According to HSE06, N substituting for O (next to 2 Cu) in Ba2CuO3 [Immm] (1 in 15) (remark: doubtful: it includes the strain energy of another functional's geometry) has a substitution energy of 3.87 eV.
At the PBEsol level, a Fe_Rh center (site 2 of 2) in RhSi3As2 [P1] (on 1 of 6 sublattice sites) (remark: doubtful) shows a substitution energy of 1.45 eV.
According to PET-OMAD-S (machine-learned potential), a Hg_In center (site 2 of 2) in In4Al3Sb7 [Imm2] (on 1 of 8 sublattice sites) has a substitution energy of 0.67 eV.
According to PBEsol, Ga substituting for Fe in tetragonal Fe2B [I4/mcm] (1 in 16) has a substitution energy of 0.84 eV.
At the r2SCAN+D3(BJ) level, a C_N center (5-fold site) in Nb4N5 [I4/m] (on 1 of 20 sublattice sites) shows a substitution energy of 1.72 eV.
According to PBEsol, Ge substituting for Tl (4-fold site) in tetragonal TlS [I4/mcm] (1 in 16) has a substitution energy of -0.51 eV.
According to r2SCAN+D3(BJ), a Se_S center (next to 1 Zn) in Zn2In2S5 [R3m] (on 1 of 20 sublattice sites) has a substitution energy of 0.42 eV.
At the PET-OMat-S (machine-learned potential) level, a Bi_Cu center in chalcopyrite CuBS2 (on 1 of 8 sublattice sites) shows a substitution energy of 4.70 eV.
At the r2SCAN+rVV10 level, a B_C center in manganese(II) carbonate [P2/c] (on 1 of 6 sublattice sites) (remark: not the ground state; doubtful: it includes the strain energy of another functional's geometry) shows a substitution energy of -2.36 eV.
At the BLYP level, Ta substituting for Zr in MgZrRhIn [F-43m] (1 in 16) (remark: doubtful: it includes the strain energy of another functional's geometry) shows a substitution energy of 1.28 eV.
At the PET-OMat-S (machine-learned potential) level, a Cu_Mg center in MgZnSiO4 [Pmc21] (on 1 of 4 sublattice sites) shows a substitution energy of 4.75 eV.
According to PET-OMat-S (machine-learned potential), As substituting for Se in BaYAgS2Se [Cmcm] (1 in 6) has a substitution energy of 1.79 eV.
According to PET-MAD-S 1.6 (machine-learned potential), a Pb_Sn center (next to 3 Ge and 1 Sn) in Sn5SiGe6 [P1] (on 1 of 10 sublattice sites) has a substitution energy of 0.43 eV.
At the HSE06 level, a Ga_Si center in CaLa2Si2 [P4/mbm] (on 1 of 12 sublattice sites) shows a substitution energy of 0.58 eV.
At the PBEsol level, a Ti_Ta center in trirutile Ta2VO6 (on 1 of 8 sublattice sites) (remark: not the ground state) shows a substitution energy of -1.41 eV.
At the PET-OMat-S (machine-learned potential) level, a Te_Ta center in M-type lutetium tantalate [C2/c] (on 1 of 4 sublattice sites) shows a substitution energy of 7.50 eV.
At the HSE06 level, Bi substituting for Te (site 2 of 4) in Ge7SSe2Te4 [Cm] (1 in 12) (remark: doubtful: it includes the strain energy of another functional's geometry) shows a substitution energy of 1.18 eV.
According to r2SCAN+SOC, an Au_In center in Mg5Zn2In [Fmmm] (on 1 of 4 sublattice sites) has a substitution energy of -1.30 eV.
At the rVV10 level, a Zn_Ga center in gallium(II) iodide [C2/m] (on 1 of 8 sublattice sites) shows a substitution energy of 0.54 eV.
According to r2SCAN, a Si_Ge center in Yb2SnGe2 [P4/mbm] (on 1 of 12 sublattice sites) has a substitution energy of 0.23 eV.
At the LDA level, Sb substituting for P (site 5 of 6) in TaNb3AsP3 [Cm] (1 in 12) (remark: doubtful: it includes the strain energy of another functional's geometry) shows a substitution energy of 2.75 eV.
According to PET-OMat-S+D3(BJ) (machine-learned potential), a S_Se center (site 2 of 2) in Ca2MgSe3 [Immm] (on 1 of 15 sublattice sites) has a substitution energy of -0.44 eV.
At the WC level, a Pd_Ni center in Sr2PtNiO6 [R-3] (on 1 of 4 sublattice sites) shows a substitution energy of 0.83 eV.
According to HSE06, a S_O center in BaLu2O4 [I41/amd] (on 1 of 16 sublattice sites) has a substitution energy of 2.37 eV.
At the r2SCAN+D3(BJ)-ATM level, a Ge_As center in KLi2As [R-3m] (on 1 of 16 sublattice sites) shows a substitution energy of 2.64 eV.
According to PBEsol, a Bi_Sn center (next to 1 Ge, 2 Si and 1 Sn) in Sn2GeSi2 [P-1] (on 1 of 12 sublattice sites) has a substitution energy of 0.85 eV.
According to r2SCAN+rVV10, a Sb_Ir center in ZnIrF6 [R-3] (on 1 of 4 sublattice sites) (remark: doubtful: it includes the strain energy of another functional's geometry) has a substitution energy of -4.12 eV.
According to HSE06, W substituting for Si in MgCu2SiSe4 [Pmn21] (1 in 4) (remark: doubtful: it includes the strain energy of another functional's geometry) has a substitution energy of 2.34 eV.
At the PET-OMAD-S (machine-learned potential) level, a Sn_Ga center in Sc2GaAl2N5 [R-3m] (on 1 of 4 sublattice sites) shows a substitution energy of 1.43 eV.
According to r2SCAN, S substituting for P (site 2 of 3) in In6P5As [P-4m2] (1 in 10) has a substitution energy of 0.30 eV.
At the r2SCAN level, Ge substituting for Ga in FeCo5Ga2 [I4/mmm] (1 in 8) shows a substitution energy of 0.47 eV.
At the r2SCAN level, a La_Ba center in BaCaCdAs2 [Cmc21] (on 1 of 6 sublattice sites) (remark: doubtful) shows a substitution energy of 0.66 eV.